Computed values

- Al2ScSn (space group P4/mmm): r2SCAN electronic density of states near the Fermi level (within about 0.2 eV) 0.487 states/eV per atom, intraband plasma frequency ω_p (isotropic average) 7.019 eV, intraband plasma frequency ω_p (E ∥ ab) 6.800 eV, ħω_p,c 7.440 eV, ρ × λ (directional average) 9.508 10⁻¹⁶ Ω m², basal-plane ρλ 10.39 10⁻¹⁶ Ω m²
- InGa4P4Sb (space group R3m), +2.25% shear strain between [11-20] and [1-100]: PET-MAD-S 1.6 (machine-learned potential) min. optical phonon freq. at Γ (imag. as negative) 37.14 cm^-1
- TiCr2CN2 (space group P3m1): PET-OMat-S (machine-learned potential) cell volume per atom 8.6 Å^3/atom
- Pb6ZnSe7 (space group I4/mmm): HSE06 ΔH_f -0.57 eV/atom